r2SCAN gives the C_i^{0} defect in NiZrSi (Imm2, #44) (24-atom cell, from the pure elements) a formation energy E_f of 0.63 eV.
MS-PBEl predicts that P substituting for Ge in GeSi7 (P2/c) (1 in 4) (remark: doubtful: it includes the strain energy of another functional's geometry) has an energy of substitution of 0.34 eV.
PBEsol gives the Se_Cl defect (next to 2 Mn) in MnFr2Cl4 (I4/mmm, #139) (1 in 16) (remark: doubtful) an energy of substitution of 2.45 eV.
r2SCAN gives the Al_B defect in FeW2B2 (P4/mbm, #127) (1 in 12) a density of states within about 0.4 eV of the Fermi energy of 0.421 states/eV per atom, a spin polarisation near the Fermi level of -4.85 %, a net magnetic moment of the simulation cell (spin only) of 13.31 Bohr magnetons and a maximum atom-resolved spin moment of 2.136 Bohr magnetons.
PBEsol gives Pd6Y2P3 (P31m, #157) a density of states within about 0.4 eV of the Fermi energy of 0.418 states/eV per atom.
r2SCAN predicts that the Sn_Ga defect in GaNa3I4 (I4/mmm, #139) (1 in 4) (remark: doubtful) has a computed widest DOS gap near the Fermi level E_F of 1.792 eV.
HSE06 predicts that the (110) Al3AuY4 surface (P4/mmm, #123) (5.0 Å film) (remark: doubtful) has a density of states within about 0.2 eV of the Fermi energy of 0.574 states/eV per atom.
HISS predicts that the Zr_Sc defect (14-fold site) in ZnNiPt2Sc4 (R-3m, #166) (1 in 16) has a density of states within about 0.4 eV of the Fermi energy of 0.460 states/eV per atom.
r2SCAN predicts that Ta3NbPt4Si4 (Pm) has a density of 13.98 g cm⁻³, a mean nearest-neighbour distance of 2.475 Å, a unit-cell parameter a of 6.446 Å, a unit-cell edge length b of 3.809 Å, a c-axis lattice parameter of 7.395 Å and a β (conventional cell) of 90.01 deg.
BLYP gives Hf2Si (I4/mcm) a density of states within about 0.4 eV of the Fermi energy of 0.475 states/eV per atom.
MACE-MPA-0 (machine-learned potential) gives the Se_i^{0} defect in Sc5MgSe6 (C2/m, #12) (36-atom cell, from the pure elements) a formation energy E_f of 2.28 eV.
HSE06+D3(BJ) predicts that the V_Zr^{0} defect (next to 6 Se) in Zr3Se2Te4 (P-3m1, #164) (36-atom cell) has a density of states within about 0.4 eV of the Fermi energy of 0.319 states/eV per atom.
HSE06 gives ordered Ba0.5Sr0.5LaVO4 (Amm2, #38) (remark: doubtful: it includes the strain energy of another functional's geometry) an E_form of -3.07 eV/atom.
r2SCAN+D3(BJ)-ATM gives the (100) surface of Sc5In2Al (I4/mmm) (6.7 Å film) an E_vac − E_F of 3.46 eV.
r2SCAN predicts that Pb2SrSe3 (Immm, #71) (remark: doubtful) has an average electron effective mass of 0.22 m_e.
PBEsol predicts that ordered Hf1.75Ti0.25Sn (C2/m, #12) has an E_form of -0.34 eV/atom.
r2SCAN predicts that ordered CsYS1.5Te0.5 (P3m1, #156) has a unit-cell parameter a of 4.185 Å and a c-axis lattice parameter of 16.59 Å.
HSE06 predicts that SnPt2Si2 (P6_3/mmc, #194) has a density of states within about 0.4 eV of the Fermi energy of 0.252 states/eV per atom.
r2SCAN+D3(BJ) gives the Al_Ta defect (site 2 of 2) in 6R-tantalum disulfide (R3m, #160) (1 in 8) a density of states within about 0.4 eV of the Fermi energy of 0.350 states/eV per atom.
r2SCAN gives the La_Ba defect in BaLi2CsBr5 (P4/mmm, #123) (1 in 4) a net magnetic moment of the simulation cell (spin only) of 1 Bohr magnetons and a maximum atom-resolved spin moment of 0.524 Bohr magnetons.
HSE06 predicts that the Ge_Ga defect (site 1 of 3) in ordered Ga0.75Al0.25P0.5Sb0.5 (R3m, #160) (1 in 12) has a density of states within about 0.4 eV of the Fermi energy of 0.077 states/eV per atom.
PET-MAD-S 1.6 (machine-learned potential) predicts that the (001) Mo6Ta5Hf surface (Immm, #71) (20.4 Å film) has a surface formation energy of 2.92 J/m².
PBEsol gives the (110) Cu5Ni4 surface (I4/mmm, #139) (10.5 Å film) an E_vac − E_F of 5.03 eV.
PBEsol gives Ni4Co (C2/m, #12) a density of states within about 0.2 eV of the Fermi energy of 1.298 states/eV per atom, a spin polarisation near the Fermi level of -75.54 % and a maximum atom-resolved spin moment of 1.693 Bohr magnetons.
HSE06 gives ordered Sc0.875In0.125N (P4/mmm, #123) an E_form of -1.79 eV/atom.
PBEsol predicts that the (11-20) ordered Cs0.5Rb0.5ZnP surface (P-3m1, #164) (10.2 Å film) has an ionisation energy of 3.44 eV.
PBEsol gives nickel diantimonide (Pa-3, #205) a minimum optical phonon frequency ω_min at the Γ point (imaginary modes negative) of 67.53 cm-1.
PBEsol predicts that the (10-10) surface of Cu5Al (P-62m) (3.8 Å film) has a density of states within about 0.2 eV of the Fermi energy of 0.347 states/eV per atom.
r2SCAN+D3(BJ) predicts that a neutral In vacancy (site 2 of 3) in In3Al2P5 (Cm) (30-atom cell, from the pure elements) has a formation energy E_f of 4.83 eV.
r2SCAN predicts that the Cu_Mn defect in lithium manganese phosphate (Cmcm, #63) (1 in 4) (remark: not the ground state; doubtful: it includes the strain energy of another functional's geometry) has an energy of substitution of 3.11 eV.
r2SCAN predicts that the (110) BiSO3F surface (P2_1/m, #11) (7.6 Å film) has an ionisation energy of 6.45 eV.
vdW-DF2 gives the (100) surface of BaIrPdIn2 (P4/nmm) (9.3 Å film) an E_vac − E_F of 3.96 eV.